Simulation summary

According to PBEsol on r²SCAN geometries, Ca diffusion via vacancies in molybdenum monocarbide (space group P$\bar{6}$m2) (substitutional on the Mo site, paired with V_Mo) (remark: not checked against measurements; the host rearranges differently round the pair and the lone vacancy) has a binding energy of the solute–vacancy pair (positive values mean binding) of 1.89 eV. At the HSE06 hybrid DFT level, diffusion of the $\mathrm{S_{Si}}$-$\mathrm{V_{Si}}$ complex in 3C-silicon carbide (path: the lowest for long-range travel, charge +1) (remark: not checked against measurements) shows a lowest principal value of the migration dipole tensor, P$_{saddle}$ − ⟨P$_{ground}$⟩ with the ground state averaged over its orientations (positive when it dilates the lattice) of -5.0 eV, an intermediate principal component of the activation elastic dipole, saddle point minus orientation-averaged ground state (positive if it expands the crystal) of 10.1 eV and a highest principal value of the activation elastic dipole tensor (saddle point minus orientation-averaged ground state, positive for expansion) of 28.0 eV. According to HSE06 on r²SCAN geometries, a Ga atom (bonded to 4 O; 3.82 Å from the defect) at interstitial H (charge +1; as a hydroxyl; nearest metals Ga at 2.4 Å, Zn at 2.5 Å, Ga at 3.0 Å, Ga at 3.1 Å and Ga at 3.2 Å) in amorphous Ga-Zn oxide (Ga:Zn = 5:1) (remark: such values missed their lab check; a learned potential made the glass; the sign means little, as η is near 1) has a ⁷¹Ga quadrupolar coupling constant C_Q of 17.4 MHz. At the r²SCAN+rVV10 level, the etch step (*O)3SiF + HF(g) → (*O)2SiF2 + *OH (HF breaking the Si-O back bond, with a neighbouring group of the surface as the proton's relay) on amorphous SiO$_{2}$ with a surface concentration of 1.4 free –OH sites/nm² (Si center, neighbors before reaction F (1.58 Å), O (1.63 Å), O (1.63 Å) and O (1.65 Å), scission of the 1.63 Å bond, 1.45 nm² cell) (remark: not checked against measurements; one patch of a glass that a learned potential made; one site of one small amorphous model; other bonds change too; the surface is metastable, as it has a lower form) shows a relative energy of the product (separated reactants = 0) of -1.32 eV. At the transition-state theory on r²SCAN+rVV10 level, the reaction Si2Cl6 → SiCl3* + SiCl3* (dissociative adsorption; SiCl3 = trichlorosilyl) on bare anatase TiO2(101) (1.16 nm² cell) (remark: this method missed its lab check on barriers) shows a log10 reaction rate (s⁻¹ per free site, from the gas, 1 Torr, 100 °C) of -6.4, a log10 reaction rate (s⁻¹ per free site, from the gas, 1 Torr, 200 °C) of -5.2, a log10 reaction rate (s⁻¹ per free site, from the gas, 1 Torr, 300 °C) of -4.4, a log10 reaction rate (s⁻¹ per free site, from the gas, 1 Torr, 400 °C) of -3.8, a log10 of the first-order rate constant in s⁻¹ for barrier crossing from the adsorbed state at 100 °C of -3.7 and a log10 of the first-order rate constant in s⁻¹ for barrier crossing from the adsorbed state at 200 °C of -0.2. According to PBEsol on r²SCAN geometries, Mg diffusion via vacancies in niobium carbide (space group Fm$\bar{3}$m) (substitutional on the Nb site, paired with V_Nb) (remark: the same calculation in r2SCAN missed its lab check; the ideal crystal is unstable in this method) has an activation energy for diffusion with a frozen-in vacancy concentration of 5.34 eV. At the r²SCAN+rVV10 level, an isolated Ir atom adsorbed on graphene at +1.5% biaxial strain shows a shortest distance to an C atom at the transition state of the lowest-barrier hop of 2.02 Å, an adatom z coordinate at the saddle point of the easiest hop, with the clean surface's topmost atom at z = 0 of 1.94 Å, a Bader charge at the saddle point of the lowest-barrier hop of 0.15 e and an adatom local spin magnetic moment, magnitude, by Hirshfeld analysis at the saddle of the minimum-barrier hop of 0.84 μB. According to rev-vdW-DF2, the band of the antisymmetric Hf-N stretch of N bonded to two C and Hf (mixed with the rock of CH3 bonded to C; skeletal bend at N bonded to two C and Hf; one mode per cell) at the reacting site after the step Si-H* + Hf(NEt2)4 → Si-Hf(NEt2)3* + HNEt2 on (2×1)-reconstructed Si(100) surface with each dimer atom capped by a single H (simulation cell of 1.2 nm²) (remark: the product may have lower forms) has a mean bond length ⟨r⟩ of the stretching bonds of 2.024 Å. At the r2SCAN meta-GGA level, manganese-doped wurtzite ZnO (4.17% of cation sites) (single-domain, fully relaxed Zn$_{46}$Mn$_{2}$O$_{48}$ supercell, one special quasi-random structure) (remark: not checked against measurements; the gap is narrow, which makes responses unsure) shows an elastic stiffness constant C$_{11}$ of 207 GPa, an elastic stiffness constant C$_{12}$ of 128 GPa, an elastic stiffness constant C$_{13}$ of 113 GPa, an elastic stiffness constant C$_{33}$ of 218 GPa and an elastic stiffness constant C$_{44}$ of 37 GPa. According to r2SCAN meta-GGA, substitutional Ag on the Al site ($\mathrm{Ag_{Al}}$) in aluminum nitride (total magnetization (μB): 3 for q = +1, 2 for q = 0) (remark: this method missed its lab check) has a donor level (+/0) above E$_{v}$ of 0.59 eV and a donor level (+/0) below E$_{c}$ of 4.31 eV. According to PBEsol ΔSCF on r²SCAN+rVV10 geometries, a Cl atom (in CH3AlCl; bonded to Al, and to Ga of the surface) of reacted AlMe2Cl (split into CH3AlCl (on Ga and O) and CH3 (on Ga)) on bare β-Ga2O3(010) (coverage 0.73 per nm²) (remark: not checked against measurements; the surface is metastable, as it has a lower form; other products may be lower) has an E$_{B}$(Cl 2p3/2) minus E$_{B}$ of Cl bonded to Al in gaseous AlMe2Cl of 0.45 eV. According to harmonic transition-state theory on r²SCAN+rVV10//rev-vdW-DF2, the reaction Co(EtCp)2* → Co(EtCp)* + (EtCp)* on Si-terminated CoSi2(111) precovered with 5.4 Cl per nm² (1.49 nm² cell) (remark: the same calculation in rev-vdW-DF2 missed its lab check on clean surfaces' barriers; includes a transfer of charge that depends on the cell, and is probably overstated; the saddle has no imaginary mode on a rigid slab; DFT didn't follow the whole path; the saddle is mainly another motion than the bond's breaking; may be too fast, as any rise to the separated fragments isn't counted) has a log10(k$_{1}$/s⁻¹), forward step, T = 200 °C of -8.4, a log10(k$_{1}$/s⁻¹), forward step, T = 300 °C of -4.9 and a log10(k$_{1}$/s⁻¹), forward step, T = 400 °C of -2.4. At the r²SCAN+rVV10 level, O2 adsorbed on Ge(100)-(2×1), with one SH and one H on each dimer, and every SH on the same side of the row (coverage 0.78 per nm², intact) (remark: at best metastable, as a reacted form is lower in r2SCAN+rVV10) shows a distortion energy of the surface on adsorption of 0.00 eV, a deformation energy of the adsorbate of 0.00 eV, an adsorbate-surface interaction energy relative to the deformed fragments of -0.11 eV, a nonlocal correlation contribution to the adsorption energy (dispersion) of -0.07 eV, a change in zero-point vibrational energy on adsorption of 0.01 eV and an ω$_{max}$ of the adsorbate (harmonic) of 1615 cm⁻¹. According to HSE06 hybrid DFT, V_O defect in the interface region of a-ZrO$_{2}$ on a-Al$_{2}$O$_{3}$ (z = 1.8 Å into amorphous ZrO$_{2}$, with z = 0 at interface 1) (remark: one site in one model; shallow levels aren't counted; a lower structure may be missing) has a stable charge state at the a-ZrO$_{2}$ VBM of 2 e and a q(E$_{F}$ = E$_{CBM}$), a-ZrO$_{2}$ of 0.00 e. According to one-shot HSE06 on r²SCAN+rVV10 orbitals and geometries, a free-standing (100) film of 6 cation layers cut from polar orthorhombic (Pca21) HfO2 (polar axis c, 1×2 cell, bare, doped with 1 Nb for Hf and 1 N for O per 51 Å² cell, dopants in the outermost cation layer) (remark: not checked against measurements; the doped film is only metastable) has a Nb incorporation energy from monoclinic NbON with monoclinic HfO$_{2}$ formed of -0.339 eV per Nb. At the ωB97X-D3(BJ) level, the transition state for gas-phase ligand exchange between RhF$_{6}$ and BCl$_{3}$ to give RhClF$_{5}$ and BCl$_{2}$F (quartet path) shows an absolute value of the imaginary frequency of 96 cm⁻¹, a Hirshfeld charge of the first reactant fragment of -0.25 e and an excess of spin-up over spin-down electrons on the first reactant's atoms of 2.00. According to r2SCAN meta-GGA, a cadmium divacancy ($\mathrm{V_{Cd}}$–$\mathrm{V_{Cd}}$) in cadmium telluride (most stable configuration of each charge state) (remark: the pair may not be bound; not checked against measurements) has a ΔV$_{rel}$ (q = -3, E$_{F}$ = E$_{V}$) of -52.3 Å³, a relaxation volume at charge -3, Fermi level at the bottom of the conduction band of -90.6 Å³, a lower bound over defect orientations of the formation energy change per unit tensile biaxial strain in the (001) plane, charge -3, Fermi level at VBM of 81 meV/%, a biaxial strain coefficient of the defect formation energy ((001) plane, tensile positive), highest value over all orientations, charge state -3, Fermi energy at the valence-band edge of 96 meV/%, a dE_f/dε for uniaxial stress ∥ [110] (ε > 0 in tension, q = -3, E$_{F}$ = E$_{VBM}$, min. over orientations) of 33 meV/% and a max ∂E$_{form}$/∂ε for [110] uniaxial stress, tension positive, maximum taken over orientations, charge state q = -3, ε$_{F}$ = VBM of 64 meV/%. According to r²SCAN+rVV10//rev-vdW-DF2, CH$_{3}$OH* dissociation to CH$_{2}$OH* + H* on C$_{6}$H$_{6}$/Mo(110) with 1.7 C$_{6}$H$_{6}$ species/nm² (A = 1.75 nm²) (remark: not checked against measurements) has a ΔE$_{r}$ (each adsorbed species calculated separately) of -0.70 eV. According to DD-PBE0 on HSE06 geometries, the Si–vacancy complex ($\mathrm{Si_{La}}$–$\mathrm{V_{O}}$) in hexagonal lanthanum oxide (space group P$\bar{3}$m1) (charge +2, spin 1/2, on the O site with 6 La at a mean 2.73 Å, about Cs symmetry, nucleus: La with 6 O at 2.33 to 2.66 Å, 3.85 Å from the atom with the most spin, mean of 2 alike) has a spin density integrated over the atom's Voronoi cell of 0.151 electrons. According to HSE06 hybrid DFT, a Ta interstitial defect ($\mathrm{Ta_{i}}$) in gallium arsenide (charge +1, spin 1, about C3v symmetry, nucleus: Ga with 4 As at 2.44 to 2.48 Å, 4.75 Å from the atom with the most spin, mean of 3 alike) (remark: the isotropic part lacks core polarization) has a Fermi contact term for ⁶⁹Ga of 5.48 MHz and an axial hyperfine coupling constant b of ⁶⁹Ga (with A∥ = a + 2b) of 0.28 MHz. According to harmonic transition-state theory on rev-vdW-DF2, the reaction NiCp(NO)* → Ni(cyclo[CCHCHCHCH])(NO)* + H* on Ni/Si-terminated NiSi(111) precovered with 5.2 Cl per nm² (A = 1.16 nm²) (remark: this method missed its lab check on clean surfaces' barriers; the barrier may be too high, as the path starts above the reactants' lowest state; the layer rearranges into a higher form than its reference, and a lower one may exist; the search may have missed a lower arrangement of the layer; may be too fast, as any rise to the separated fragments isn't counted) has a log10 of the reactive sticking probability at 300 °C, assuming no blocking by the layer of -9.7. According to PBEsol on rescaled r²SCAN geometries, Ar trapped at a vacancy of Ru in ruthenium monosilicide (space group Pm$\bar{3}$m) (8 Si and 6 Ru around Ar, counting the energy to form the vacancy, Ar dissolved from its own gas, removed Ru placed in a pure Ru reservoir) (remark: not checked against measurements) has a solution energy without ZPE correction of 9.85 eV and a ZPE-corrected solution energy (ZPE from r2SCAN) of 9.89 eV. At the GGA-PBEsol level, (La, Ce)-codoped Hf$_{0.5}$Zr$_{0.5}$O$_{2}$ in the antipolar Pbca structure (6.25% and 3.12% cation substitution, respectively, with compensating vacancies at 1.56% of O sites) (σ = 0, single SQS configuration, Zr$_{15}$Hf$_{14}$La$_{2}$CeO$_{63}$) (remark: not checked against measurements) shows a ΔE relative to the polar Pca2_1 phase of -4.8 meV per formula unit. According to transition-state theory on RPBE//r²SCAN+rVV10, the etch step (*N)2(*NH)SiF + CF4(g) → (*N)2SiF2 + *NH(CF3) (CF4 breaking the Si-N back bond (to *NH)) on β-phase Si$_{3}$N$_{4}$ (0001) surface functionalized with fluorine at 6.0 atoms/nm² and NH at 6.0 groups/nm² (in-plane cell area of 1.50 nm²) (remark: r2SCAN+rVV10 missed its lab check on barriers; a structure isn't fully relaxed) has a log10 reaction rate (s⁻¹ per free site, from gas, 1 Torr, 25 °C) of -83.4, a log10 reaction rate (s⁻¹ per free site, from gas, 1 Torr, 250 °C) of -46.9 and a log10 reaction rate (s⁻¹ per free site, from gas, 1 Torr, 600 °C) of -27.3. At the ωB97M-V/SMD//B3LYP-D4 level, the aqueous oxidation of the Si-Si bond of Si(OH)3-Si(GeH3)3 (a cluster model of SiGe) by peracetic acid (3 further explicit waters, etchant at 1 mol/L, multistep oxidation) (remark: this method missed its lab check) shows a Gibbs free energy of activation ΔG‡ at 25 °C for the greatest climb from the reactants or any previously reached minimum of 71.5 kJ mol⁻¹, a log10 of the pseudo-first-order Eyring rate constant per bond in s⁻¹ at 25 °C and 1 mol/L etchant of 0.3 and a log10 of the dilute-limit bimolecular TST rate constant per bond in M⁻¹ s⁻¹ at 25 °C of 0.3. At the HSE06 hybrid DFT level, a V_O carrying 2 extra H atoms near the Al$_{2}$O$_{3}$/Al$_{0.25}$Ga$_{0.75}$N(0001) heterointerface (Ga-face (0001) Al$_{0.25}$Ga$_{0.75}$N/a-Al$_{2}$O$_{3}$ interface 1, 0.8 Å into the Al$_{2}$O$_{3}$) (remark: one site in one model; a nearby site is lower; a lower state of another sort isn't counted; a lower structure may be missing; the passivant doesn't stay bonded at the defect; includes a wider rearrangement of the stack; its depth differs with its charge; not checked against measurements) shows an energy gained on binding 2 isolated hydrogen atoms, Fermi level at the VBM of Al$_{0.25}$Ga$_{0.75}$N of 8.21 eV. At the r²SCAN ΔSCF on r²SCAN+rVV10 geometries level, a surface Hf atom (bonded to 4 O and 2 F, and to Cl of the adsorbate; 1.0 Å below the adsorbate-free surface's top heavy atom) beside intact adsorbed BCl3 on fluorinated monoclinic HfO2(001), with 7.6 bridging F per nm² (coverage 0.95 per nm²) (remark: its lab check passed, but had no case like this; one of several forms of this termination; the surface is metastable, as it has a lower form; partly dissociated, with a bond stretched by over 18%; less sure for a transition metal in a compound) shows a hafnium 4f7/2 core-electron binding energy shift (ΔCEBE) from the same level in the substrate of 0.51 eV, an initial-state contribution to the Hf 4f7/2 core-level shift relative to the substrate peak of 0.35 eV and a screening component of the substrate-referenced hafnium 4f7/2 binding-energy shift of 0.16 eV. At the RPBE level, an unsaturated bond on Si coordinated by two Si atoms and one O atom close to where the HfO$_{2}$/SiO$_{2}$ film meets the Si(001) surface (model 2) (0.5 Å into the Si from interface 1, the upper (001) face of Si against SiO2, total charge 0, reaction: Si• + HCl → Si-Cl + H) (remark: one path at one site in one model; not checked against measurements) shows an E$_{IS}$ − E(DB⁰) − E(HCl, gas) of 0.31 eV, a transition-state energy, E$_{TS}$, with the bare neutral dangling bond and HCl in the gas phase as the energy zero of 0.79 eV, a ΔE$_{FS}$ vs. DB⁰ + HCl(g) of 0.50 eV and a reaction energy at infinite separation of reactants and products of 0.34 eV. According to r2SCAN meta-GGA, an O atom (bonded to 4 In; 3.08 Å from the defect) at interstitial H (charge +1; as a hydroxyl; nearest metals In at 2.3 Å, In at 2.5 Å, In at 2.8 Å, In at 2.8 Å and In at 2.8 Å) in non-crystalline In-Ga oxide of metal composition In:Ga = 2:1 (remark: such values missed their lab check; a learned potential made the glass) has an oxygen-17 quadrupolar coupling C_Q of 1.29 MHz and an electric-field-gradient (EFG) asymmetry η of 0.63. At the rev-vdW-DF2 level, GaEt3 on bare Pd(111) (not dissociated, surface concentration 0.95E14 cm-2) (remark: the same calculation in r2SCAN+rVV10 missed its lab check; at best metastable, as a reacted form is lower in r2SCAN+rVV10) shows a binding energy to the surface (negative if bound) of -1.27 eV. According to PBEsol on r²SCAN+rVV10 geometries, free-standing α-Al$_{2}$O$_{3}$ in the corundum structure (R$\bar{3}$c, (01$\bar{1}$2) slab, thickness = 8 cation layers) (4.8 × 4.8 × 13.0 Å indexing cell, p(2×2), bare, 2 Mg_Al with 1 V_O per 97 Å² cell, surface-cation-layer dopants) (remark: not checked against measurements) has a solution energy (taking up rock-salt MgO and giving off corundum) of 0.357 eV per Mg and a change in E$_{vac}$(dopant side) − E$_{vac}$(far side) due to doping of -0.46 eV. According to RPBE, Pd segregated at the Σ7 (321)[$\bar{1}$11] symmetric tilt grain boundary in fcc Cu (solute coverage of one atom per 0.96 nm²) (remark: only its sign in r2SCAN was checked against measurements) has a Δ(2γ_int) per solute atom in the Rice-Wang model, solute in the as-cleaved position (negative = embrittling) of 0.15 eV.